Computed values

According to r²SCAN, a v(Zn)^× center (site 1 of 2) in a sheet of Zn2In2S5 (36 atoms per supercell) has a computed HOMO-LUMO gap of 0.000 eV. At the TM level, discandium carbide (Sc2C) (space group P-3m1) shows an electronic density of states near the Fermi level (within about 0.4 eV) of 0.792 states/eV per atom. At the HSE level, CdZnGeO4 (space group I212121) shows a computed maximum gap around the Fermi energy of 3.300 eV and a computed HOMO-LUMO gap of 3.300 eV. According to SCAN, a (010)-oriented Al5As3Sb2 surface (space group Imm2) (10.4-Å-thick slab) has an IP of 5.3 eV. At the r²SCAN level, RbNa2P (space group Pmmn) shows a bulk modulus B_0 of 17 GPa. At the GGA-PBEsol level, a Rh(Nb)^× center in NbRhNi4 (space group F-43m) (24 atoms per supercell) (remark: doubtful: two programs disagree under PBEsol) shows a total spin magnetic moment of the cell of 3.603 μB. According to PET-OMAD-S (machine-learned potential), Li3Au8 (space group C2/m) has a volume of 16 Å^3/atom. At the r²SCAN level, a (110)-oriented NiAu3 surface (space group P4/mmm) (8.2-Å-thick slab) shows a surface energy per unit area of 1.3 J/m^2.